DFT results

ordered Hf₀.₅Ti₁.₅Mn [P4/mmm, tetragonal] by DFT-HSE06 => electronic density of states near the Fermi level (within about 0.2 eV) 0.655 states/eV per atom
barium ruthenium zinc phosphide (BaRuZnP) [P4/nmm, tetragonal] by r²SCAN+SOC => electronic density of states near the Fermi level (within about 0.2 eV) 0.423 states/eV per atom
Mo4BSi [P4/mcc], (110) surface, 8.1 Å film by r²SCAN+SOC => electronic density of states near the Fermi level (within about 0.2 eV) 0.778 states/eV per atom
La3IrPt2 [C2/m], (100) surface, 20.6 Å film by GAM => electronic density of states near the Fermi level (within about 0.2 eV) 0.701 states/eV per atom